rhombohedral AgB (space group R-3m) / PBEsol / bulk modulus B<sub>0</sub> 148 GPa
tetragonal YLuO<sub>2</sub>H<sub>2</sub> (space group P-4m2) / PBEsol / bulk modulus B<sub>0</sub> 139 GPa